Simulation summary

Formula; Symmetry; Case; Theory; Remark; Result
ordered Cd₀.₂₅Zn₀.₇₅Se; P4̄m2, no. 115; substitutional S on the Se site (S_Se) (next to 4 Zn), 1 of 16 replaced; vdW-DF2; doubtful: it includes the strain energy of another functional's geometry; substitution energy E_sub -0.36 eV
ordered ScTa₀.₅Nb₀.₅Ge; -; (001) film, approximately 15 Å thick, with Zr on the outermost Sc sites; optB86b-vdW; -; density of states within about 0.2 eV of the Fermi energy 1.101 states/eV per atom
chalcopyrite CdGeP2; I-42d; B substituting for Ge, 1 in 8; HSE06; doubtful: it includes the strain energy of another functional's geometry; substitution energy E_sub 1.44 eV
Sc₂AsS (112̄0) surface; R3̄m, no. 166; slab thickness = 5.6 Å; r²SCAN+D3(BJ)-ATM; -; surface energy 1.50 J m-2
MgHfPt₂SbAs; Fdd2, no. 43; -; LAK; doubtful: it includes the strain energy of another functional's geometry; formation energy referenced to the I4̄2d phases of MgHfPt₂Sb₂ and MgHfPt₂As₂ 16.99 meV/atom
Ra2Sn; Fm-3m; -; PET-MAD-S 1.6 (machine-learned potential); -; bulk modulus K 20 GPa
Tl₃In₂I₅; C2/m, no. 12; substitutional Zn on the In site (Zn_In), 1 of 6 replaced; r²SCAN+rVV10; -; "theoretical largest energy gap near the Fermi level 1.390 eV; theoretical occupied-unoccupied gap 0.000 eV"
Sn2GeTe4; C2/m; -; HISS+SOC; -; density of states within about 0.4 eV of the Fermi energy 0.320 states/eV per atom
Cs₂AgGaCl₆ (110) surface; Fm3̄m, no. 225; slab thickness = 7.2 Å; HSE06; -; theoretical lowest direct bandgap 3.698 eV
Nb4AlB; P4/mcc; neutral B-on-Al antisite, 24-atom cell; PBEsol; -; density of states within about 0.4 eV of the Fermi energy 0.583 states/eV per atom
SnTe₅; -; (100) film, approximately 11 Å thick, with Se on the outermost Te sites; r²SCAN; -; WF 5.79 eV
ZrPtSi; P6₃mc, no. 186; -; HSE06; -; density of states within about 0.4 eV of the Fermi energy 0.197 states/eV per atom